Al4TeSeS2 (P3m1), neutral V_Al center (site 2 of 4), 32-atom cell, from the pure elements by PBE+D3(BJ) -> formation energy 2.92 eV
InN (F-43m), (110) surface, 3.5 Å film by PBE -> calculated smallest direct gap 1.157 eV [experiment: bulk InN (zincblende, F-43m): band gap 0.61 eV (direct)]